Calculated properties

Within ωB97M-V/SMD//B3LYP-D4 with no outer waters, the aqueous conversion of [In(HS)(H2O)5]²⁺ (distorted octahedral, singlet) to [In(HS)(H2O)6]²⁺ (pentagonal bipyramidal, singlet) (balanced by liquid water; ligand, in any protonation state: sulfide) (remark: not checked against measurements) is found to have a standard Gibbs energy change (ΔG°, 25 °C) of 16.3 kJ/mol. the aqueous conversion of [Ni(OH)(H2O)5]⁺ (octahedral, triplet) to [Ni(OH)(H2O)4]⁺ (square pyramidal, triplet) (water gained or lost referenced to the liquid) was studied in ωB97M-V/SMD//B3LYP-D4 with no outer waters (remark: not checked against measurements), where its standard Gibbs energy change (ΔG°, 25 °C) equals 20.7 kJ/mol. Within LC-ωPBE-D3(BJ)/SMD//B3LYP-D4 with no outer waters, the reaction [WO₂(OH)₂(H₂O)₂] (distorted octahedral, S = 0) → [WO₂(OH)₂(H₂O)] (trigonal bipyramidal, S = 0) in water (water gained or lost referenced to the liquid) (remark: not checked against measurements) is found to have a standard Gibbs energy change (ΔG°, 25 °C) of -0.4 kJ/mol. Within r²SCAN-D4/SMD//B3LYP-D4 with no outer waters, the aqueous conversion of [Cu(C3H6NO2)(H2O)4]⁺ (octahedral, doublet, ligand bound by 1 amine N and 1 carboxyl O) to [Cu(C3H6NO2)(H2O)2]⁺ (square planar, doublet, ligand bound by 1 amine N and 1 carboxyl O) (balanced by liquid water; ligand, in any protonation state: β-alaninate) (remark: not checked against measurements) is found to have a standard Gibbs energy change (ΔG°, 25 °C) of 11.9 kJ/mol. Within ωB97M-V/SMD//B3LYP-D4 with no outer waters, the aqueous conversion of [Cu(NO3)(H2O)3] (tetrahedral, singlet, ligand bound by 1 O) to [Cu(NO3)(H2O)] (linear, singlet, ligand bound by 1 O) (balanced by liquid water; ligand, in any protonation state: nitrate) (remark: not checked against measurements) is found to have a standard Gibbs energy change (ΔG°, 25 °C) of -9.6 kJ/mol. Within r²SCAN-D4/SMD//B3LYP-D4 with no outer waters, the aqueous conversion of [Au(C3H3O4)(OH)(H2O)2]⁺ (square planar, singlet, ligand bound by 1 carboxyl O, protonated at carboxyl O) to [Au(C3H3O4)(OH)(H2O)]⁺ (square planar, singlet, ligand bound by 2 carboxyl O, protonated at carboxyl O) (balanced by liquid water; ligand, in any protonation state: malonate) (remark: not checked against measurements) is found to have a standard Gibbs energy change (ΔG°, 25 °C) of 3.9 kJ/mol. the aqueous conversion of [La(NH2OH)(H2O)7]³⁺ (dodecahedral, singlet, ligand bound by 1 O on N, protonated at amine N) to [La(NH2OH)(H2O)8]³⁺ (capped square antiprismatic, singlet, ligand bound by 1 O on NH, protonated at coordinated O on N) (balanced by liquid water; ligand, in any protonation state: hydroxylamine) was studied in ωB97M-V/SMD//B3LYP-D4 with no outer waters (remark: not checked against measurements), where its standard Gibbs energy change (ΔG°, 25 °C) equals -1.5 kJ/mol. the aqueous conversion of [WO2(HPO4)(OH)(H2O)2]⁻ (distorted octahedral, singlet, ligand bound by 1 phosphoryl O, protonated at phosphoryl O) to [WO2(HPO4)(OH)(H2O)]⁻ (octahedral, singlet, ligand bound by 2 phosphoryl O, protonated at phosphoryl O) (balanced by liquid water; ligand, in any protonation state: phosphate) was studied in r²SCAN-D4/SMD//B3LYP-D4 with no outer waters (remark: not checked against measurements), where its standard Gibbs energy change (ΔG°, 25 °C) equals -1.7 kJ/mol. the aqueous conversion of [Ti(C3H2O4)(OH)3(H2O)]⁻ (distorted octahedral, singlet, ligand bound by 2 carboxyl O) to [Ti(C3H2O4)(OH)3]⁻ (trigonal bipyramidal, singlet, ligand bound by 2 carboxyl O) (balanced by liquid water; ligand, in any protonation state: malonate) was studied in ωB97M-V/SMD//B3LYP-D4 with no outer waters (remark: not checked against measurements), where its standard Gibbs energy change (ΔG°, 25 °C) equals 2.9 kJ/mol. the aqueous conversion of [WO2(C2O4)(OH)2]²⁻ (distorted octahedral, singlet, ligand bound by 2 carboxyl O) to [WO3(C2O4)]²⁻ (trigonal bipyramidal, singlet, ligand bound by 2 carboxyl O) (balanced by liquid water; ligand, in any protonation state: oxalate) was studied in PBE0-D3(BJ)/SMD//B3LYP-D4 with no outer waters (remark: not checked against measurements), where its standard Gibbs energy change (ΔG°, 25 °C) equals 6.1 kJ/mol. Within ωB97M-V/SMD//B3LYP-D4 with no outer waters, the aqueous conversion of [RuF2(OH)3(H2O)]²⁻ (octahedral, doublet) to [RuF2(OH)3]²⁻ (square pyramidal, quartet) (balanced by liquid water) (remark: not checked against measurements) is found to have a standard Gibbs energy change (ΔG°, 25 °C) of 42.8 kJ/mol. Within PBE0-D3(BJ)/SMD//B3LYP-D4 with no outer waters, the aqueous conversion of [Ni(C2O4)2(H2O)2]²⁻ (octahedral, triplet, ligand bound by 4 carboxyl O) to [Ni(C2O4)2(H2O)]²⁻ (square pyramidal, triplet, ligand bound by 4 carboxyl O) (balanced by liquid water; ligand, in any protonation state: oxalate) (remark: not checked against measurements) is found to have a standard Gibbs energy change (ΔG°, 25 °C) of 11.8 kJ/mol. the aqueous conversion of [Zn(C2H7NO)2(H2O)2]²⁺ (octahedral, singlet, ligand bound by 2 alcohol OH and 2 amine N, protonated at coordinated alcohol O ×2) to [Zn(C2H7NO)2(H2O)]²⁺ (trigonal bipyramidal, singlet, ligand bound by 2 alcohol OH and 2 amine N, protonated at coordinated alcohol O ×2) (balanced by liquid water; ligand, in any protonation state: ethanolamine) was studied in r²SCAN-D4/SMD//B3LYP-D4 with no outer waters (remark: not checked against measurements), where its standard Gibbs energy change (ΔG°, 25 °C) equals 4.4 kJ/mol. Within ωB97M-V/SMD//B3LYP-D4 with no outer waters, the aqueous conversion of [Cu(CHO2)(H2O)5]⁺ (octahedral, doublet, ligand bound by 1 carboxyl O) to [Cu(CHO2)(H2O)4]⁺ (square pyramidal, doublet, ligand bound by 1 carboxyl O) (balanced by liquid water; ligand, in any protonation state: formate) (remark: not checked against measurements) is found to have a standard Gibbs energy change (ΔG°, 25 °C) of -0.4 kJ/mol. the aqueous conversion of [Fe(C2H4NO2)(OH)(H2O)3]⁺ (octahedral, sextet, ligand bound by 1 amine N and 1 carboxyl O) to [Fe(C2H5NO2)(OH)2(H2O)3]⁺ (octahedral, sextet, ligand bound by 1 carboxyl O, protonated at amine N) (balanced by liquid water; ligand, in any protonation state: glycinate) was studied in LC-ωPBE-D3(BJ)/SMD//B3LYP-D4 with no outer waters (remark: not checked against measurements), where its standard Gibbs energy change (ΔG°, 25 °C) equals 21.2 kJ/mol. the aqueous conversion of [CaCl(OH)(H2O)5] (distorted pentagonal bipyramidal, singlet) to [CaCl(OH)(H2O)3] (trigonal bipyramidal, singlet) (water gained or lost referenced to the liquid) was studied in LC-ωPBE-D3(BJ)/SMD//B3LYP-D4 with no outer waters (remark: not checked against measurements), where its standard Gibbs energy change (ΔG°, 25 °C) equals 4.8 kJ/mol. the aqueous conversion of [CdF(H2O)5]⁺ (octahedral, singlet) to [CdF(H2O)6]⁺ (pentagonal bipyramidal, singlet) (water gained or lost referenced to the liquid) was studied in ωB97M-V/SMD//B3LYP-D4 with 12 explicit outer waters and a learned potential's vibrations (remark: not checked against measurements; unsure by about 10 kJ/mol), where its standard Gibbs energy change (ΔG°, 25 °C) equals 22.0 kJ/mol. the aqueous conversion of [Ti(C6H5O2)(OH)(H2O)4]²⁺ (octahedral, singlet, ligand bound by 1 phenolic O, protonated at phenolic O) to [TiO(C6H6O2)(H2O)4]²⁺ (octahedral, singlet, ligand bound by 1 phenolic OH, protonated at coordinated phenolic O and phenolic O) (balanced by liquid water; ligand, in any protonation state: catecholate) was studied in LC-ωPBE-D3(BJ)/SMD//B3LYP-D4 with no outer waters (remark: not checked against measurements), where its standard Gibbs energy change (ΔG°, 25 °C) equals 2.5 kJ/mol. the aqueous conversion of [Zn(C2H8N2)2(H2O)2]²⁺ (octahedral, singlet, ligand bound by 4 amine N) to [Zn(C2H8N2)2(H2O)]²⁺ (trigonal bipyramidal, singlet, ligand bound by 4 amine N) (balanced by liquid water; ligand, in any protonation state: ethylenediamine) was studied in ωB97M-V/SMD//B3LYP-D4 with no outer waters (remark: not checked against measurements), where its standard Gibbs energy change (ΔG°, 25 °C) equals -2.9 kJ/mol. the aqueous conversion of [Ge(HO2)2(OH)4]²⁻ (octahedral, singlet, ligand bound by 2 O, protonated at O ×2) to [Ge(HO2)(O2)(OH)3]²⁻ (trigonal bipyramidal, singlet, ligand bound by 2 O, protonated at O) (balanced by liquid water; ligand, in any protonation state: peroxide) was studied in ωB97M-V/SMD//B3LYP-D4 with no outer waters (remark: not checked against measurements), where its standard Gibbs energy change (ΔG°, 25 °C) equals 16.2 kJ/mol. the aqueous conversion of [Co(C3H2O4)2(H2O)2]²⁻ (octahedral, quartet, ligand bound by 4 carboxyl O) to [Co(C3H2O4)2]²⁻ (tetrahedral, quartet, ligand bound by 4 carboxyl O) (balanced by liquid water; ligand, in any protonation state: malonate) was studied in r²SCAN-D4/SMD//B3LYP-D4 with no outer waters (remark: not checked against measurements), where its standard Gibbs energy change (ΔG°, 25 °C) equals 6.0 kJ/mol. the aqueous conversion of [TaO(C3H7NO2)(OH)3(H2O)] (distorted octahedral, singlet, ligand bound by 1 carboxyl O, protonated at amine N) to [TaO(C3H6NO2)(OH)2(H2O)] (octahedral, singlet, ligand bound by 1 amine N and 1 carboxyl O) (balanced by liquid water; ligand, in any protonation state: L-alaninate) was studied in LC-ωPBE-D3(BJ)/SMD//B3LYP-D4 with no outer waters (remark: not checked against measurements), where its standard Gibbs energy change (ΔG°, 25 °C) equals -18.6 kJ/mol. the aqueous conversion of C2H5O7P2³⁻ (singlet, closed by a hydrogen bond from an acidic OH to another of its oxygens, protonated at alcohol O and phosphoryl O) to C2H5O7P2³⁻ (singlet, protonated at alcohol O and phosphoryl O) (ligand, in any protonation state: 1-hydroxyethane-1,1-diphosphonate) was studied in r²SCAN-D4/SMD//B3LYP-D4 with no outer waters (remark: not checked against measurements), where its standard Gibbs energy change (ΔG°, 25 °C) equals 22.4 kJ/mol. Within LC-ωPBE-D3(BJ)/SMD//B3LYP-D4 with no outer waters, the aqueous conversion of [Cr(H2O)6]²⁺ (octahedral, quintet) to [Cr(H2O)4]²⁺ (square planar, quintet) (water gained or lost referenced to the liquid) (remark: not checked against measurements) is found to have a standard Gibbs energy change (ΔG°, 25 °C) of 10.5 kJ/mol. Within r²SCAN-D4/SMD//B3LYP-D4 with no outer waters, the aqueous conversion of [Ce(C2H5O7P2)(OH)(H2O)5]⁻ (square antiprismatic, doublet, ligand bound by 2 phosphoryl O, protonated at alcohol O and phosphoryl O) to [Ce(C2H5O7P2)(OH)(H2O)3]⁻ (octahedral, doublet, ligand bound by 2 phosphoryl O, protonated at alcohol O and phosphoryl O) (balanced by liquid water; ligand, in any protonation state: 1-hydroxyethane-1,1-diphosphonate) (remark: not checked against measurements; Ce's f orbital was held fixed, which can move it by several kJ/mol) is found to have a standard Gibbs energy change (ΔG°, 25 °C) of -6.9 kJ/mol. Within PBE0-D3(BJ)/SMD//B3LYP-D4 with no outer waters, the aqueous conversion of [In(C2H3O3)(H2O)4]²⁺ (octahedral, singlet, ligand bound by 1 alcohol OH and 1 carboxyl O, protonated at coordinated alcohol O) to [In(C2H3O3)(H2O)5]²⁺ (pentagonal bipyramidal, singlet, ligand bound by 2 carboxyl O, protonated at alcohol O) (balanced by liquid water; ligand, in any protonation state: glycolate) (remark: not checked against measurements) is found to have a standard Gibbs energy change (ΔG°, 25 °C) of 5.4 kJ/mol. the aqueous conversion of [Fe(NH3)5(H2O)]³⁺ (octahedral, doublet) to [Fe(NH3)5(H2O)]³⁺ (octahedral, sextet) was studied in r²SCAN-D4/SMD//B3LYP-D4 with no outer waters (remark: not checked against measurements), where its standard Gibbs energy change (ΔG°, 25 °C) equals 1.2 kJ/mol. the aqueous conversion of [Cu(N2H4)(H2O)2]⁺ (T-shaped, singlet, ligand bound by 1 amine N) to [Cu(N2H4)(H2O)]⁺ (linear, singlet, ligand bound by 1 amine N) (balanced by liquid water; ligand, in any protonation state: hydrazine) was studied in r²SCAN-D4/SMD//B3LYP-D4 with no outer waters (remark: not checked against measurements), where its standard Gibbs energy change (ΔG°, 25 °C) equals -1.0 kJ/mol. the aqueous conversion of [Al(C4H4O6)(H2O)4]⁺ (octahedral, singlet, ligand bound by 1 alcohol O and 1 carboxyl O, protonated at alcohol O and carboxyl O) to [Al(C4H4O6)(H2O)5]⁺ (octahedral, singlet, ligand bound by 1 carboxyl O, protonated at alcohol O ×2) (balanced by liquid water; ligand, in any protonation state: L-tartrate) was studied in r²SCAN-D4/SMD//B3LYP-D4 with no outer waters (remark: not checked against measurements), where its standard Gibbs energy change (ΔG°, 25 °C) equals 13.8 kJ/mol. the aqueous conversion of [MoO2Cl2(OH)]²⁻ (trigonal bipyramidal, doublet) to [MoOCl2(OH)3]²⁻ (octahedral, doublet) (water gained or lost referenced to the liquid) was studied in ωB97M-V/SMD//B3LYP-D4 with no outer waters (remark: not checked against measurements), where its standard Gibbs energy change (ΔG°, 25 °C) equals 9.1 kJ/mol. Within PBE0-D3(BJ)/SMD//B3LYP-D4 with no outer waters, the aqueous conversion of [YF3(OH)(H2O)2]⁻ (distorted octahedral, singlet) to [YF3(OH)(H2O)3]⁻ (capped trigonal prismatic, singlet) (balanced by liquid water) (remark: not checked against measurements) is found to have a standard Gibbs energy change (ΔG°, 25 °C) of 22.4 kJ/mol. the aqueous conversion of [AgI2(H2O)]⁻ (trigonal planar, singlet) to [AgI2]⁻ (linear, singlet) (water gained or lost referenced to the liquid) was studied in ωB97M-V/SMD//B3LYP-D4 with 12 explicit outer waters and a learned potential's vibrations (remark: not checked against measurements; unsure by about 10 kJ/mol), where its standard Gibbs energy change (ΔG°, 25 °C) equals 9.0 kJ/mol.